Calculated properties

When the etch step (*Si)(*SiF)2SiF + H2O(g) → (*Si)(*SiF)SiF(OH) + *SiHF (H2O breaking the Si-Si chain bond) on (110)-oriented silicon in which every top surface atom carries one F atom (1.25 nm² cell) is calculated with r2SCAN+rVV10, the dipole change Δμ per cell along the outward surface normal (TS minus starting surface) is 0.22 e Å, the transition-state Hirshfeld charge of the reacting oxygen atom is -0.28 e, the transition-state Hirshfeld charge of the reacting hydrogen atom is 0.10 e and the μ_⊥(products adsorbed) − μ_⊥(initial surface) per cell, positive toward the vacuum is 0.18 e Å.